Simulation summary

We ran rev-vdW-DF2 on the Mo_W defect in freestanding single-layer 2H-WSe2 at −2% biaxial strain and found that its charge state with the lowest formation energy at midgap E_F is 0.00 e.